{"compound": "Ca₃PdIn₃Ge₂", "space_group": "P6̄2m", "method": "DFT (r2SCAN)", "quadrupole coupling size (Pd) [MHz]": 65.5, "highest NQR line (Pd) [MHz]": 19.6, "field gradient Vzz (In) [×10²¹ V/m²]": -9.27, "field gradient's asymmetry (In)": 0.32, "quadrupole coupling size (In) [MHz]": 173, "highest NQR line (In) [MHz]": 28.6}
{"compound": "V₆IrPt", "space_group": "Pm3̄", "method": "DFT (r2SCAN)", "plasma frequency [eV]": 3.46, "rms Fermi velocity [×10⁵ m/s]": 2.47, "resistivity times mean free path [×10⁻¹⁶ Ω m²]": 11.4}
{"compound": "Ba₅Sr₂Zn", "space_group": "Pbam", "method": "DFT (r2SCAN)", "states at the Fermi level per eV per atom of its element (Ba 5d)": 0.70, "states at the Fermi level per eV per atom of its element (Sr 4d)": 0.54, "states at the Fermi level per eV per atom of its element (Zn 3d)": 0.005}
{"compound": "KCoTeO6", "space_group": "P312", "method": "hybrid DFT (HSE06)", "computed band gap [eV]": 2.2}
{"compound": "Y₂Sc₃Pt₂", "space_group": "C2/m", "method": "DFT (r2SCAN)", "volume [Å³/atom]": 24}
{"compound": "Sc₂PtCuGa₄", "space_group": "Amm2", "method": "DFT (r2SCAN)", "elastic constant (C11) [GPa]": 172, "elastic constant (C12) [GPa]": 105, "elastic constant (C13) [GPa]": 69.9, "elastic constant (C22) [GPa]": 215, "elastic constant (C23) [GPa]": 62.9, "elastic constant (C33) [GPa]": 223}
{"compound": "Nb5Ir4Au", "space_group": "P4/mmm", "method": "DFT (r2SCAN)", "formation energy [eV/atom]": -0.5}
{"compound": "Y₆CuSe₅", "space_group": "C2/m", "method": "DFT (r2SCAN)", "reflectance (450 nm) [%]": 21, "reflectance (550 nm) [%]": 31, "reflectance (633 nm) [%]": 40, "reflectance (650 nm) [%]": 42}
{"compound": "YAuAs₂", "space_group": "Cmce", "method": "DFT (r2SCAN)", "formation energy [eV/atom]": -0.8}
{"compound": "BaFe₂(SeO₃)₄", "space_group": "P2/c", "method": "r2SCAN+U", "hole mass (at 6° from [10−1]) [m_e]": 3.6, "hole mass (at 16° from [101]) [m_e]": 9.2, "hole mass (along b) [m_e]": 12}
{"compound": "Zr2InN", "space_group": "P63/mmc", "method": "DFT (r2SCAN)", "mean interband ε2 from 800 to 2500 nm": 27}
{"compound": "Cu₂AuAl", "space_group": "I4/mmm", "method": "DFT (r2SCAN)", "permittivity at 633 nm (ε1)": -13, "permittivity at 633 nm (ε2)": 12}
{"compound": "FrRa₂Co₂F₉", "space_group": "R3m", "method": "r2SCAN+U", "sizes of spin moments (with spin-orbit coupling, Co) [μB]": 2.61}
{"compound": "K₂MnZr₂Se₆", "space_group": "C2/m", "method": "r2SCAN+rVV10", "electron density of states mass [m_e]": 2.4, "effective density of conduction states at 300 K [per cm³]": 9.5e+19, "distance to the next conduction band of its spin [eV]": 0.00, "hole mass [m_e]": 3.1, "hole density of states mass [m_e]": 8.3, "effective density of valence states at 300 K [per cm³]": 6e+20}
{"compound": "BiCuNpO6", "space_group": "P-31c", "method": "DFT (r2SCAN)", "formation energy [eV/atom]": -1.8}
{"compound": "La₆MgNi₂", "space_group": "Immm", "method": "DFT (r2SCAN)", "states at the Fermi level [per eV per atom]": 0.82}
{"compound": "IrBiAs", "space_group": "P2₁/c", "method": "DFT (r2SCAN)", "distance to the next valence band [eV]": 0.31}
{"compound": "RbHgPuSe3", "space_group": "Cmcm", "method": "r2SCAN+rVV10", "electron mass (along c) [m_e]": 2.1, "electron mass (along a) [m_e]": 7.0}
{"compound": "brownmillerite La₂Co₂O₅", "method": "r2SCAN+U", "bulk modulus [GPa]": 119}
{"compound": "Gd₅As₂O₁₀Br", "space_group": "C2/m", "method": "DFT (r2SCAN)", "largest spin moment within a sphere [μB]": 6.89}
{"compound": "ErPtGe₂", "space_group": "Immm", "method": "DFT (r2SCAN)", "permittivity at 633 nm (ε1)": 6.6, "permittivity at 633 nm (ε2)": 20}
{"compound": "La₂FeRhSi₂", "space_group": "P4̄m2", "method": "DFT (r2SCAN)", "remark": "With all its spins parallel, the crystal lies 21 meV per spin above this order in r2SCAN, which is far less than in the model. So its spins don't follow the model, and none of these values can be relied on", "Neel temperature [K]": 452, "mean field temperature [K]": 655, "Curie Weiss temperature [K]": -339, "magnon bandwidth [meV]": 196, "fastest magnon speed [km/s]": 80}
{"compound": "GaP3O9", "space_group": "P21/c", "method": "DFT (r2SCAN)", "mean Bader charge (Ga) [e]": 2.17, "mean Bader charge (P) [e]": 3.90, "mean Bader charge (O) [e]": -1.54}
{"compound": "Rb₂CuCdF₆", "space_group": "Cmmm", "method": "r2SCAN+U", "mean Bader charge (Rb) [e]": 0.91, "mean Bader charge (Cu) [e]": 1.45, "mean Bader charge (Cd) [e]": 1.50, "mean Bader charge (F) [e]": -0.79}
{"compound": "Y₅Zr₄Co₄", "space_group": "I4/m", "method": "DFT (r2SCAN)", "shear modulus [GPa]": 36.4, "Young's modulus [GPa]": 93.3, "Poisson ratio": 0.28, "density [g/cm³]": 5.96, "hydrostatic bulk modulus [GPa]": 71.5, "universal anisotropy index": 0.15}
{"compound": "Na₆Zn(SO₄)₄·2H₂O", "space_group": "P1̄", "method": "DFT (r2SCAN)", "bulk over shear modulus": 1.91, "longitudinal sound speed [km/s]": 5.14, "transverse sound speed [km/s]": 2.86, "mean sound speed [km/s]": 3.18, "Debye temperature [K]": 423, "minimum lattice thermal conductivity [W/(m K)]": 1.2}
{"compound": "Sr₄SiAs₄", "space_group": "P4̄3n", "method": "r2SCAN+rVV10", "electron effective mass [m_e]": 1.10}
{"compound": "RbSr₂IrO₅", "space_group": "Immm", "method": "hybrid DFT (HSE06)", "computed least direct gap [eV]": 1.36}
{"compound": "La2Ir4CuP3", "space_group": "P-4m2", "method": "DFT (r2SCAN)", "states at the Fermi level [per eV per atom]": 0.31}
{"compound": "Sr3Pt2Sn7", "space_group": "Cmmm", "method": "DFT (r2SCAN)", "mean Bader charge (Sr) [e]": 1.38, "mean Bader charge (Pt) [e]": -1.40, "mean Bader charge (Sn) [e]": -0.19}
{"compound": "VZn", "space_group": "P4/mmm", "method": "DFT (r2SCAN)", "interband ε2 (0.5 eV)": 38, "interband ε2 (0.75 eV)": 22, "interband ε2 (1 eV)": 15, "interband ε2 (1.25 eV)": 13, "interband ε2 (1.5 eV)": 11, "interband ε2 (2 eV)": 19}
{"compound": "ZnAl", "space_group": "P4/nmm", "method": "DFT (r2SCAN)", "interband ε2 (3 eV)": 10, "interband ε2 (5 eV)": 1.5}